DFT results

When the (110) surface of TiO2(B) (C2/m) (10.7 Å film) is calculated with DFT-PBEsol, the electron affinity is 4.56 eV. In experiments on TiO2 (phase not stated), the electron affinity is 4.8 eV (single crystal, (110) face, derived from measured work function minus bulk Fermi level depth, UPS and conductivity).
We ran DFT-r2SCAN on the ordered In0.75Ga0.25N(11-20) surface (R3m, no. 160) (6.9-Å-thick slab) and found that its electron affinity is 4.56 eV.
We ran DFT (LDA) on the (110) surface of NbN (I41md) (17.5 Å film) and found that its electron affinity is 2.67 eV.
When the HgMgSeTe(11-20) surface (R3m, no. 160) (11.2-Å-thick slab) is calculated with PBE+D3(BJ), the electron affinity is 3.84 eV.
When a freestanding sheet of SnPt3S8 (P-3m1, no. 164) (number of layers: 1) is calculated with DFT-HSE06, the electron affinity is 4.54 eV.
We ran PBE+D3(BJ) on a sheet of MoSSe (P63mc) (3 layers) (remark: doubtful) and found that its electron affinity is 3.60 eV.
When the YAlO3(11-20) surface (R-3c, no. 167) (8.0-Å-thick slab) is calculated with HSE06@PBE, the electron affinity is 2.17 eV.
When the (010) surface of InGaAlP3 (Cm) (3.9 Å film) is calculated with DFT-r2SCAN, the electron affinity is 3.58 eV.
When the Ga5P2As2Sb(010) surface (Cm, no. 8) (6.0-Å-thick slab) is calculated with DFT (LDA), the electron affinity is 5.00 eV.
We ran DFT-r2SCAN on the ordered MgS0.6Se0.4(010) surface (Cm, no. 8) (8.2-Å-thick slab) and found that its electron affinity is 2.95 eV.
We ran AM05 on the Ga3As2Sb(11-20) surface (P3m1, no. 156) (4.2-Å-thick slab) and found that its electron affinity is 3.59 eV.
When the ordered Mg0.5Zn0.5O(010) surface (Cm, no. 8) (4.9-Å-thick slab) is calculated with PBE+D3, the electron affinity is 3.56 eV.